Calculated properties

CaHfLa2O6 [#148] by DD-r2SCANH -> calculated Eg 6.94 eV
AlPdPrPt [#186] by DFT (PBEsol) -> calculated density 10.22 g/cm³, mean distance to the closest neighbouring atom 2.695 Å, unit cell dimension a 4.340 Å, unit-cell parameter c 9.354 Å, average nearest-neighbor distance at the 6-coordinate Al site 2.605 Å
AlSeCl7 [P1] by SG4 -> calculated Eg 2.87 eV
BaHgAsF [P4/nmm] by HSEsol -> calculated Eg 0.00 eV
Ba2MgZnAs4 [I-4m2] by DFT (PBEsol) -> E_form -0.77 eV/atom
C2TaV2 [#36] by DFT (r2SCAN) -> E_form -0.59 eV/atom
Ba2PdGa3 [Fmmm] by PET-OMat-S (machine-learned potential) -> volume 29.0 Å³/atom
HgSiS [P3m1] by r2SCAN+rVV10 -> E_form -0.07 eV/atom
Ge4NiPt3Zr4 [#6] by DFT-LDA (remark: doubtful: the average over energy may be far from the value at the Fermi level itself, and can even change the other way) -> N(E) within ~0.4 eV of EF 0.349 states/eV per atom
C3Ge6Si5 [#8], 6 GPa by DFT (PBEsol) -> N(E) within ~0.4 eV of EF 0.104 states/eV per atom
Rh [Fm-3m] by revTPSS -> N(E) within ~0.2 eV of EF 1.274 states/eV per atom, avg. Fermi velocity vF 6.228 10⁵ m/s
Pt5PdTe12 [C2/m] by r2SCAN+D3(BJ) -> volume 26.0 Å³/atom